formula & symmetry & system & theory & result \\
\hline
Mg4Zn4TeSSe6 & Cm & - & DFT-PBEsol & electron effective mass m* 0.14 m_e \\
rhombohedral NiFe$_3$Ta$_2$ & R-3m & ferromagnetic alignment & DFT (LDA) & computed VBM–CBM gap 0.0 eV \\